Calculated properties

Crystal & Case & Functional & Remark & Result \\
\hline
Si3Ge (P-4m2) with N on 3.12% of the Ge sites (3.8×10²⁰ cm⁻³) & ordered alloy, periodic array of neutral dopants, at the undoped r2SCAN lattice, site symmetry m, no spin-orbit coupling & TASK on r2SCAN geometries & not checked against measurements; another form is close in energy, and other methods may prefer it & E$_V$(doped) − E$_V$(undoped) with the host cores aligned -0.021 eV; spectral weight P$_{Km}$(k) of the valence band edge state 94 %; N-projected weight of the valence-band edge 0.9 %; valence band edge spin splitting (minority minus majority) -0.009 eV \\
heavily sulfur-doped GaSb (F-43m, 1.1×10²¹ dopant atoms/cm³ on 6.25% of the antimony sites) & periodic array of neutral dopants, at the undoped r2SCAN+rVV10 lattice, no spin-orbit coupling & LAK on r2SCAN geometries & not checked against measurements & E$_V$(doped) − E$_V$(undoped) with the host cores aligned -0.159 eV; spectral weight P$_{Km}$(k) of the valence band edge state 91 %; S-projected weight of the valence-band edge 1.8 %; ΔE$_{CBM}$ (doped minus undoped, host cores aligned) -0.489 eV; unfolded spectral weight of the conduction band minimum 79 %; S character of the CBM 4.5 % \\
Si-doped γ-InSe (space group R3m), 6.25% Si on the In sublattice, 1.1×10²¹ cm⁻³ & bulk layered crystal, periodic array of neutral dopants, site beside 3 Se and 1 In (in its layer's upper half, along z), at the undoped r2SCAN+rVV10 lattice, site symmetry 3m, no spin-orbit coupling & LAK on r2SCAN+rVV10 geometries & not checked against measurements; another form is close in energy, and other methods may prefer it; its carriers are neither clearly free nor bound & E$_V$(doped) − E$_V$(undoped) with the host cores aligned -0.086 eV; spectral weight P$_{Km}$(k) of the valence band edge state 96 %; Si-projected weight of the valence-band edge 0.9 % \\
InP (F-43m) with F on 3.12% of the P sites (6.1×10²⁰ cm⁻³) & periodic array of neutral dopants, at the undoped r2SCAN+rVV10 lattice, site symmetry mm2, no spin-orbit coupling & r2SCAN & not checked against measurements; another form is close in energy, and other methods may prefer it & E$_V$(doped) − E$_V$(undoped) with the host cores aligned -0.066 eV; spectral weight P$_{Km}$(k) of the valence band edge state 88 %; F-projected weight of the valence-band edge 0.3 %; ΔE$_{CBM}$ (doped minus undoped, host cores aligned) 0.165 eV; unfolded spectral weight of the conduction band minimum 80 %; F character of the CBM 0.2 % \\
N-doped SiGe (F-43m, 2.2×10²⁰ cm⁻³, 0.926% of Ge sites substituted) & ordered alloy, periodic array of neutral dopants, at the undoped r2SCAN lattice, site symmetry 3m, no spin-orbit coupling & LAK on r2SCAN geometries & not checked against measurements & E$_V$(doped) − E$_V$(undoped) with the host cores aligned -0.010 eV; spectral weight P$_{Km}$(k) of the valence band edge state 95 %; N-projected weight of the valence-band edge 0.5 %; valence band edge spin splitting (minority minus majority) -0.010 eV; ΔE$_{CBM}$ (doped minus undoped, host cores aligned) -0.014 eV; unfolded spectral weight of the conduction band minimum 74 % \\
I-doped ZnTe (F-43m, 5.6×10²⁰ cm⁻³, 3.12% of Te sites substituted) & periodic array of neutral dopants, at the undoped r2SCAN+rVV10 lattice, no spin-orbit coupling & r2SCAN & not checked against measurements & E$_V$(doped) − E$_V$(undoped) with the host cores aligned -0.062 eV; spectral weight P$_{Km}$(k) of the valence band edge state 98 %; I-projected weight of the valence-band edge 1.0 %; ΔE$_{CBM}$ (doped minus undoped, host cores aligned) -0.068 eV; unfolded spectral weight of the conduction band minimum 98 %; I character of the CBM 1.7 % \\
Mg-doped AlSb (F-43m, 2.7×10²⁰ cm⁻³, 1.56% of Al sites substituted) & periodic array of neutral dopants, at the undoped r2SCAN+rVV10 lattice, no spin-orbit coupling & TASK on r2SCAN geometries & not checked against measurements & E$_V$(doped) − E$_V$(undoped) with the host cores aligned 0.047 eV; spectral weight P$_{Km}$(k) of the valence band edge state 95 %; Mg-projected weight of the valence-band edge 0.3 %; ΔE$_{CBM}$ (doped minus undoped, host cores aligned) 0.023 eV; unfolded spectral weight of the conduction band minimum 99 %; Mg character of the CBM 0.1 % \\
Se-doped Si (Fd-3m, 3.12 at.% substitutional Se, 1.5×10²¹ cm⁻³) & periodic array of neutral dopants, at the undoped r2SCAN lattice, no spin-orbit coupling & HSE06 on r2SCAN geometries & not checked against measurements; its carriers are neither clearly free nor bound & E$_V$(doped) − E$_V$(undoped) with the host cores aligned -0.188 eV; spectral weight P$_{Km}$(k) of the valence band edge state 94 %; Se-projected weight of the valence-band edge 3.5 % \\